Calculated properties

Crystal, Symmetry, Case, Functional, Remark, Result, lab value
SrGeTeO6, P312, point defect O_i, r²SCAN with HSE06 band edges, further charges may be stable, luminescence band width at 300 K for capture of an electron by the defect with charge +1 0.86 eV, -
Al3PdRhNiZr3, P-6, "(11-20)-oriented surface, 2 Al termination above NiRhPd and, on the other side, Al termination above Zr", DFT (r2SCAN), -, averaged surface energy E_surf 1.95 J/m2; mean tensile surface stress τ (in-plane average) 1.4 N/m, -
(AgxCu1−x)2CdGeS4 (x = 0.625), Pmn21, random-alloy phase, hybrid DFT (HSE06), -, computed band gap including spin-orbit coupling 1.61 eV; computed Eg bowing factor 0.45 eV, -
Zn5SeS4, I-4m2, "Li on Zn's site, site 4e at 0 0 0.4, in the growth that favours it most", r²SCAN with HSE06 band edges, -, defect formation energy E^f for a mid-gap Fermi level -0.09 eV, -
SnZn2O4, P4122, "(100)-oriented surface, half a layer of Zn2O4 termination above ZnSn, from the bulk band edges", hybrid DFT (HSE06), -, conduction band minimum below the vacuum level 3.88 eV, SnZn2O4 (Fd-3m): electron affinity = 4.1 eV
BiZnSr2P, P21/m, point defect C_P, r²SCAN+rVV10 with HSE06 band edges, -, "zero-phonon line energy E_ZPL for capture of an electron by the defect with charge 0 0.68 eV; relaxation energy E_rel (electron capture, initial charge 0) 0.31 eV; mean phonon energy Eph for capture of an electron by the 0 charge state 21 meV; S (Huang–Rhys, lower bound) for e⁻ capture at q = 0 14.4; classical energy barrier to non-radiative electron capture by the defect in charge state 0 0.11 eV; emission peak energy for radiative electron capture in charge state 0 0.37 eV", -
diamond-cubic Ge, Fd-3m, "helium interstitial migration, net charge 0", hybrid DFT (HSE06), -, Em (3D) 0.60 eV, -
cubic Mg2Ge, -, "(111)-oriented surface, Mg termination above Ge, from the bulk band edges", hybrid DFT (HSE06), -, conduction band minimum below the vacuum level 2.81 eV, -
CoLaSb2, P4/nmm, "(101)-oriented surface, Sb termination above CoSb", DFT (r2SCAN), -, "surface relaxation Δz of the outer Sb atoms (relative to the slab center, outward positive) 0.06 Å", -
CuNiO2, C2/m, "(110) surface, ending in O over CuNi", r²SCAN+U, -, μ_loc (topmost Cu atoms) 0.43 μB; μ_loc (topmost Ni atoms) 1.59 μB, -
InP, -, "Co migration by the interstitial mechanism, zinc-blende, charge +1, unpaired electrons: 2", RPA+ on r²SCAN's orbitals, "The search reached its limit of time before it had tried every likely hop, so a lower path is likelier than usual", Em (3D) 0.45 eV, -
La2CaO4, Pnma, "(001)-oriented surface, O termination above O and Ca, from the bulk band edges", hybrid DFT (HSE06), -, E_vac − E_VBM 6.00 eV, -
BaS3, P-421m, "point defect N_S, site 4e at 0.18 0.68 0.48", r²SCAN+rVV10 with HSE06 band edges, -, photoluminescence linewidth at 300 K for recombination of a valence-band hole with the defect in charge state -1 0.42 eV, -
BaP3, C2/m, "point defect N_P, site 8j at 0.08 0.27 0.71", r²SCAN+rVV10 with HSE06 band edges, -, luminescence band width at 300 K for capture of an electron by the defect with charge +1 0.34 eV, -
IrSrO4, C2/c, -, DFT (r2SCAN), -, computed lowest direct bandgap 0.75 eV; computed band gap including spin-orbit coupling 0.71 eV, -
BiLu2O2, I4/mmm, "(101)-oriented surface, half a layer of Bi termination above O", DFT (r2SCAN), -, mean in-plane tensile surface stress 1.1 N/m, -
KCa4B3O9, Ama2, "point defect N_O, site 8c at 0.03 0.4 0.29", DD-RSH-CAM, -, double donor level (2+/+) above Ev 1.33 eV; double donor level (2+/+) below Ec 7.22 eV; donor level (+/0) above Ev 1.87 eV; donor level (+/0) below Ec 6.67 eV; acceptor level (0/-) above Ev 4.12 eV; acceptor level (0/-) below Ec 4.42 eV, -
BiCa2F, P21/c, point defect H_i, r²SCAN+rVV10 with HSE06 band edges, -, no. of unpaired e⁻ (charge +1) 0.00; no. of unpaired e⁻ (charge 0) 1; no. of unpaired e⁻ (charge -1) 0.00, -
NbHf2Te2, I4/mmm, -, r²SCAN+rVV10, -, closest Hf–Te contact distance 2.93 Å; closest Nb–Te contact distance 2.98 Å, -
α-quartz SiO2, -, O_i-O_i, hybrid DFT (HSE06), O_i–O_i(-3) is lower with its parts further apart; O_i–O_i(-3) may not be converged, binding energy of the complex for (O_i-O_i)^3- from O_i^2- + O_i^- (positive = bound) -1.73 eV, -
ZnAuAg2Mg2Sc2, P-4m2, "(100)-oriented surface, ScMgAgZn termination above ScMgAgAu", DFT (r2SCAN), -, work function 3.85 eV, -
SnFeF4, P-1, "(101)-oriented surface, half a layer of Fe termination above F, from the bulk band edges", hybrid DFT (HSE06), -, E_vac − E_VBM 5.16 eV, -
NaTb(SO4)2·H2O, P3121, "(10-10)-oriented surface, O termination above 3 O, from the bulk band edges", DFT (r2SCAN), 4f levels left out, E_vac − E_VBM 8.05 eV, -
Ca3SbBO3, P63/mmc, point defect Si_B, r²SCAN with HSE06 band edges, -, no. of unpaired e⁻ (charge +1) 0.00; no. of unpaired e⁻ (charge 0) 1; no. of unpaired e⁻ (charge -1) 0.00, -